With r2SCAN, we obtain for SrAuScSe3 (space group No. 11) a magnitude of CQ(Au) of 228 MHz and a highest-frequency Au NQR line of 114 MHz. With r²SCAN + spin-orbit coupling, we obtain for Co7Ga3 (space group No. 12) a MCA constant of 0.016 MJ/m³ and an anisotropy energy E_ani of 0.0017 meV per magnetic atom. Calculations on CsHg2AlSe4 (space group No. 23) with r²SCAN+rVV10 yield a zz component of the Hg electric-field-gradient tensor in its principal axis system of -63.8 ×10²¹ V/m² and a η of the EFG at Hg of 0.03. Experiment gives FeTaO4 (P42/mnm) a Curie-Weiss temperature of -456 K. With r2SCAN, we obtain for FeTaO4 (space group No. 60) a TMF of 399 K, a ΘCW of -427 K, a magnon bandwidth of 44 meV, a spin-wave velocity vsw (maximum) of 19 km s⁻¹ and a spin-wave velocity along the slowest direction of 2.7 km s⁻¹. With HSE06, we obtain for BaCeAgSeS2 (space group No. 63) a calculated Eg^dir of 2.71 eV. Calculations on V2Pd3Pt (space group No. 25) with r²SCAN + spin-orbit coupling yield a MCA constant of 1.35 MJ/m³ and an anisotropy energy E_ani of 0.36 meV per magnetic atom. With HSE06 + spin-orbit coupling, we obtain for hole-type charge carriers in nevskite (BiSe) (space group No. 164) a 600 K Seebeck coefficient when doped to 1e+20 carriers per cubic centimeter of 4 μV K⁻¹. Calculations on PbI2 on BiBrTe with r²SCAN+rVV10 with HSE06 band edges yield a band offset CBM(PbI2) − CBM(BiBrTe) of 0.280 eV. Calculations on LaAuSb2 (space group No. 129) with MS2 yield a bulk modulus B0 of 73 GPa. Calculations on Sr2YAg (space group No. 99) with r2SCAN yield an E_coh per atom of 2.72 eV/atom, an electronic density of states at the Fermi level N(EF) of 0.53 per eV per atom, a bare Sommerfeld coefficient of 5.00 mJ/(mol K²) and a D_calc of 4.13 g/cm³. Calculations on holes in LaHO (space group P4/nmm) with r²SCAN + spin-orbit coupling yield a 900 K Seebeck coefficient when doped to 1e+21 carriers per cubic centimeter of 109 μV K⁻¹. With HSE06 + spin-orbit coupling, we obtain for gamma-GaSe (space group R3m) a conductivity-to-relaxation-time ratio (undoped, c direction, 900 K) of 0.00015 ×10¹⁸ per Ω m s. With r²SCAN + spin-orbit coupling, we obtain for Zr4FeRu3 (space group P4/mmm) a MCA constant of -0.067 MJ/m³ and an anisotropy energy E_ani of -0.057 meV per magnetic atom. With r²SCAN + spin-orbit coupling, we obtain for Sr5Ge2N6 (space group C2/c) an intrinsic Seebeck coefficient at 900 K with DOS scattering of -1027 μV K⁻¹. Calculations on holes in AlPSe4 (space group P-42c) with HSE06 + spin-orbit coupling yield a 600 K Seebeck coefficient when doped to 1e+18 carriers per cubic centimeter of 605 μV K⁻¹, a 600 K Seebeck coefficient when doped to 1e+19 carriers per cubic centimeter of 408 μV K⁻¹, a 600 K Seebeck coefficient when doped to 1e+20 carriers per cubic centimeter of 226 μV K⁻¹ and a 600 K Seebeck coefficient when doped to 1e+21 carriers per cubic centimeter of 102 μV K⁻¹. With r2SCAN, we obtain for AgAu6 (space group R-3) a zz component of the Au electric-field-gradient tensor in its principal axis system of 3.24 ×10²¹ V/m², a η of the EFG at Au of 0.26, a magnitude of CQ(Au) of 42.9 MHz and a highest-frequency Au NQR line of 21.7 MHz. With r²SCAN + spin-orbit coupling, we obtain for YCo12B6 (space group R-3m) a mL(Y) with spins along the a direction of -0.006 μB. With r2SCAN, we obtain for CaIrAl6 (space group No. 123) a magnitude of CQ(Ir) of 127 MHz and a highest-frequency Ir NQR line of 63.6 MHz. With r²SCAN + spin-orbit coupling, we obtain for RaLaFeO4 (space group No. 107) an orbital magnetic moment of iron with spins along [1 −1 0] of 0.020 μB and an orbital magnetic moment of iron with spins along [110] of 0.020 μB. Calculations on the 197Au Mössbauer spectrum of Sr2Pd4AuBi3 (space group P-4m2) with r²SCAN+rVV10 yield a quadrupole splitting (QS) at the Au site of 1.30 mm/s, a zz component of the Au electric-field-gradient tensor in its principal axis system of 12.3 ×10²¹ V/m² and a η of the EFG at Au of 0.00. With r²SCAN + spin-orbit coupling, we obtain for MgVP2O7 (space group No. 5) a MCA constant of 0.0089 MJ/m³ and an anisotropy energy E_ani of 0.0067 meV per magnetic atom. Calculations on Ba3EuTa2O9 (space group No. 164) with r²SCAN+U yield a ΘCW of -0.65 K. With r2SCAN, we obtain for Zr2MnFe (space group No. 123) a 44 component of the elastic stiffness tensor in Voigt notation of 32.6 GPa. With r2SCAN, we obtain for SrY2Ru (space group No. 123) a N(EF) of 0.16 per eV per atom. Calculations on Rb2Hg2PtBr8 (space group No. 12) with r²SCAN+rVV10 yield a magnitude of CQ(Hg) of 439 MHz and a highest-frequency Hg NQR line of 223 MHz. With r2SCAN, we obtain for FeCo3P4 (space group No. 6) a 46 component of the elastic stiffness tensor in Voigt notation of -1.0 GPa. Calculations on a neutral vacancy on the Rh sublattice (V(Rh)) in double perovskite La2ZnRhO6 (Rh-rich limit) with r2SCAN yield an unrelaxed formation energy E_f of 7.86 eV. Calculations on hole-type charge carriers in Pb5I2F8 (space group No. 160) with HSE06 + spin-orbit coupling yield a maximum power factor divided by relaxation time at 300 K of 3.0 ×10¹⁰ W/(m K² s), a maximum power factor divided by relaxation time at 600 K of 8.7 ×10¹⁰ W/(m K² s) and a maximum power factor divided by relaxation time at 900 K of 16 ×10¹⁰ W/(m K² s). Calculations on wurtz-stannite AgCd2GaSe4 (space group Pmn21) with r²SCAN+rVV10 yield a u_rms(Ga) along a at 298 K of 0.120 Å, a Ga rms displacement from equilibrium along b, ⟨u_b²⟩^(1/2), at 298 K of 0.116 Å, an rms displacement of Ga along c at 298 K of 0.116 Å, a u_rms(Se) along a at 298 K of 0.128 Å, a Se rms displacement from equilibrium along b, ⟨u_b²⟩^(1/2), at 298 K of 0.133 Å and an rms displacement of Se along c at 298 K of 0.126 Å. With r²SCAN+rVV10, we obtain for recoil-free γ-ray resonance absorption by iridium-193 in KTl2IrBr8 (space group No. 10) a quadrupole splitting (QS) at the Ir site of 1.29 mm/s, a zz component of the Ir electric-field-gradient tensor in its principal axis system of 8.37 ×10²¹ V/m² and a η of the EFG at Ir of 0.10. Calculations on BaHfOS2 (space group No. 123) with HSE06 + spin-orbit coupling yield an equilibrium electron-hole pair density of the undoped crystal at 900 K of 2.3e+14 per cm³. With r²SCAN+rVV10, we obtain for (O2)RhF6 (space group P-1) a 24 component of the elastic stiffness tensor in Voigt notation of 0.0 GPa, a 25 component of the elastic stiffness tensor in Voigt notation of 0.4 GPa and a 26 component of the elastic stiffness tensor in Voigt notation of 0.9 GPa.